{"formula": "Na2PbMgO4", "sg": "P2/m", "xc": "r²SCAN", "hole mass (at 3° from a) [m_e]": 1.6, "hole mass (along b) [m_e]": 5.5, "hole mass (at 3° from the normal to the ab plane) [m_e]": 20}